Calculated properties

## A15 Ta₃Ge(111) surface (space group Pm3̄n)
r2SCAN results
surface formation energy: 2.09 J/m2

## NiV₂O₆ (nickel metavanadate) (space group P1̄), (110) slab
r2SCAN+U results
surface formation energy: 0.56 J/m2

## perovskite MnVO3 (space group Pnma), (010) surface
r2SCAN results
surface formation energy: 1.01 J/m2

## AgCu₂PSe₄(213) surface (space group I4̄2m)
r2SCAN results
remark: may be polar
surface formation energy: 0.37 J/m2

## Ti₂Co₂SnSe(201) surface (space group P4̄m2), spin polarization neglected
r2SCAN results
remark: may be polar
surface formation energy: 1.93 J/m2

## K₂PbF₆ (potassium hexafluoroplumbate) (space group P3̄m1), (022̄1) slab
r2SCAN results
remark: perhaps lowered by a distortion
surface formation energy: 0.21 J/m2

## Ta₂CN(001) surface (space group P4/mmm)
r2SCAN results
surface formation energy: 1.48 J/m2

## Ag₃In₈Ga(120) surface (space group C2)
PBEsol results
surface formation energy: 0.65 J/m2

## Pd5GeSb (space group P4/mmm), (113) surface
r2SCAN+rVV10 results
surface formation energy: 1.57 J/m2

## BPH₄(031) surface (space group Amm2)
r2SCAN+rVV10 results
surface formation energy: 0.17 J/m2

## AuSiAs(011̄5) surface (space group R3m)
r2SCAN results
remark: may be polar
surface formation energy: 0.75 J/m2

## NiPtO₃(001) surface (space group P2₁/c)
r2SCAN results
surface formation energy: 1.42 J/m2

## α-zirconium(0001) surface (space group P6₃/mmc)
r2SCAN+D4 results
surface formation energy: 1.83 J/m2
experiment: Zr (α (hcp), P63/mmc): mean surface energy = 1.9 J/m²

## PrB2C2 (space group P4/mbm), (001) surface
r2SCAN results
surface formation energy: 1.59 J/m2

## Zn2NiTi3O9 (space group P-3), (0001) surface
r2SCAN results
surface formation energy: 0.73 J/m2

## BaHgSn(101̄3) surface (space group P6₃/mmc)
r2SCAN results
remark: perhaps lowered by a distortion
surface formation energy: 0.63 J/m2

## PbY₄Si₃O₁₃(112̄2) surface (space group P6₃)
r2SCAN results
surface formation energy: 1.42 J/m2

## Al₃SbTe₃(113) surface (space group Amm2)
r2SCAN+rVV10 results
surface formation energy: 0.47 J/m2

## Ti₂PoO₆(203̄) surface (space group C2/m)
r2SCAN results
surface formation energy: 0.86 J/m2

## ZnSi2Se (space group R3m), (01-18) surface
r2SCAN results
remark: may be polar
surface formation energy: 0.92 J/m2

## Sr₃ON₄(310) surface (space group I4/mmm)
r2SCAN+rVV10 results
surface formation energy: 0.86 J/m2

## Li₅Cu₂Al₂(0001) surface (space group P3̄m1)
r2SCAN results
surface formation energy: 0.50 J/m2

## ZnSe₂O₅ (zinc diselenite) (space group Pbcn), (111) slab
r2SCAN+rVV10 results
remark: perhaps lowered by a distortion
surface formation energy: 0.50 J/m2

## Tl₂Si₂O₅(0001) surface (space group R32)
r2SCAN results
surface formation energy: 0.17 J/m2

## orthorhombic zinc silicon nitride(110) surface
r2SCAN results
surface formation energy: 2.08 J/m2

## Si₅C₂N₄(001) surface (space group Cm)
r2SCAN results
remark: may be polar
surface formation energy: 3.21 J/m2

## BeIn₆As₄Se₄(110) surface (space group F4̄3m)
r2SCAN+rVV10 results
surface formation energy: 0.74 J/m2

## Mn5Sn7 (space group I4mm), (211) surface
r2SCAN results
surface formation energy: 0.73 J/m2

## CaTm₅MgS₈(110) surface (space group P4₂/mmc)
r2SCAN results
surface formation energy: 0.65 J/m2

## WRe(102) surface (space group P4/nmm)
PBEsol results
remark: perhaps lowered by a distortion
surface formation energy: 3.26 J/m2

## BaGe₃(0001) surface (space group P6₃/mmc)
r2SCAN results
surface formation energy: 0.37 J/m2

## CuSbS₂ (copper antimony disulfide) (space group C2/c), (101) slab
r2SCAN+rVV10 results
surface formation energy: 0.41 J/m2